Calculated properties

Cu1 Mg7 Pb4 (Fd-3m), dopants on mutually distant sites | HSE06 (remark: doubtful: it includes the strain energy of another functional's geometry) | pair interaction energy E_int (negative values indicate attraction): 0.087 eV
ReSi5N8 (P1), far pair | r2SCAN (remark: doubtful: the reference from which the result counts may be unsound) | pair interaction energy E_int (negative values indicate attraction): 0.314 eV
Ge6 P1 Si14 Sn3 (P1), closely spaced impurity pair | r2SCAN (remark: doubtful) | pair interaction energy E_int (negative values indicate attraction): 0.768 eV
Ga2Al9InP6Sb6 (P1), middle pair | HISS (remark: doubtful: it includes the strain energy of another functional's geometry) | pair interaction energy E_int (negative values indicate attraction): 0.101 eV
Bi10 Ge3 Se2 Te21 (P3), dopants on mutually distant sites | HSE06 (remark: doubtful: it includes the strain energy of another functional's geometry) | pair interaction energy E_int (negative values indicate attraction): -0.177 eV
Al1 Cd4 S12 Zn7 (P3m1), dopants on mutually distant sites | PBEsol (remark: doubtful: the reference from which the result counts may be unsound) | pair interaction energy E_int (negative values indicate attraction): -0.021 eV
Br16 Ca3 Ge3 Na6 Se2 (P1), closely spaced impurity pair | PET-OMat-S (machine-learned potential) | pair interaction energy E_int (negative values indicate attraction): -0.651 eV
F1 Mg3 Nb2 O7 (P1), closely spaced impurity pair | HSE06 (remark: doubtful: it includes the strain energy of another functional's geometry) | pair interaction energy E_int (negative values indicate attraction): 0.086 eV
N8 Nb1 O4 Si7 (P1), closely spaced impurity pair | HISS (remark: doubtful: it includes the strain energy of another functional's geometry) | pair interaction energy E_int (negative values indicate attraction): -0.648 eV
P1 Rb6 Te5 Zn3 (P-1), dopants on mutually distant sites | r²SCAN+D3(BJ) (remark: doubtful: it includes the strain energy of another functional's geometry) | pair interaction energy E_int (negative values indicate attraction): 0.017 eV
Ag9Ga2Sn16 (Cm), close pair | HSE06 (remark: doubtful: it includes the strain energy of another functional's geometry) | pair interaction energy E_int (negative values indicate attraction): -0.052 eV
Bi1 Sc7 Se2 Te2 (P1), intermediate defect pair | vdW-DF3-opt1 (remark: doubtful: it includes the strain energy of another functional's geometry) | pair interaction energy E_int (negative values indicate attraction): -1.641 eV